When the point defect Ti_Nb in Nb1 Sn5 in Pmma, orthorhombic (1/4 substitution) is calculated with HISS, the electronic density of states near the Fermi level (within about 0.4 eV) is 0.344 states/eV per atom.
We ran PBEsol on the point defect Ru_Fe (site 3 of 3) in Fe12 Sc1 in I4/mmm, tetragonal (1/24 substitution) and found that its electronic density of states near the Fermi level (within about 0.4 eV) is 1.269 states/eV per atom, its spin polarisation in the vicinity of the Fermi level is 12.24 %, its M_tot per cell is 42.23 μ_B and its largest on-site spin moment is 2.316 μ_B.
We ran r2SCAN-L on Nb4O5 in P42/nmc and found that its electronic density of states near the Fermi level (within about 0.4 eV) is 0.322 states/eV per atom.
We ran LDA on Cr1 Nb1 Te5 in P21/m, monoclinic and found that its electronic density of states near the Fermi level (within about 0.4 eV) is 0.397 states/eV per atom, its spin polarisation in the vicinity of the Fermi level is 25.79 % and its largest on-site spin moment is 2.813 μ_B.
When the point defect Sb_Si in Ni1 Si2 Sr1 in R-3m, rhombohedral (1/16 substitution) is calculated with LDA, the electronic density of states near the Fermi level (within about 0.4 eV) is 0.339 states/eV per atom.
When the point defect v_Au^{×} (site 2 of 2) in Au3 Ba2 Cu1 in Fmmm, orthorhombic (36 atoms per supercell) is calculated with BEEF-vdW, the electronic density of states near the Fermi level (within about 0.4 eV) is 0.405 states/eV per atom.
We ran LDA on the point defect Ga_Au in Al1 Au1 in Pnma, orthorhombic (25% Ga doping) (remark: doubtful: the cells may differ in a second way, such as a distortion that only some of them made, so their differences needn't come from the stated change) and found that its electronic density of states near the Fermi level (within about 0.4 eV) is 0.271 states/eV per atom.
When B1 Mg1 Pt1 Rh2 in P4/mmm, tetragonal is calculated with PBEsol, the electronic density of states near the Fermi level (within about 0.4 eV) is 0.631 states/eV per atom.
When the point defect H_i^{×} in Sc1 Zr4 in C2/m, monoclinic (30 atoms per supercell) is calculated with HSEsol, the electronic density of states near the Fermi level (within about 0.4 eV) is 1.106 states/eV per atom.
We ran PBEsol on the point defect Rh_Co in Co1 Nb3 in Pm-3n, cubic (1/8 substitution) and found that its electronic density of states near the Fermi level (within about 0.4 eV) is 1.034 states/eV per atom.
We ran r2SCAN on Ti7VMo4Co4 in Amm2 (middle pair) and found that its electronic density of states near the Fermi level (within about 0.4 eV) is 0.768 states/eV per atom and its defect pairing energy (negative when pairing is favourable) is 0.046 eV.
We ran PBEsol on Fe1 Mn10 Os1 in P1, triclinic and found that its electronic density of states near the Fermi level (within about 0.4 eV) is 1.292 states/eV per atom, its G_VRH is 157.3 GPa, its Young's modulus (Voigt–Reuss–Hill average) is 405.6 GPa, its maximum phonon frequency at Γ (simulation cell) is 326.0 1/cm, its ΔE_mix vs. Cm Mn5Fe and Cm Mn5Os is -5.231 meV/atom and its Poisson's ratio (Voigt–Reuss–Hill average) is 0.289.